Calculated properties

GGA-PBEsol predicts that O at the Σ9 (111)/(-1-15)[1-10] asymmetric tilt grain boundary in fcc Cu (1.0 at/nm² of solute) (remark: the same calculation in r2SCAN missed its lab check; a lower structure may exist) has a segregation energy at the most stable site, relative to the most stable site in bulk Cu (negative = bound) of -0.85 eV.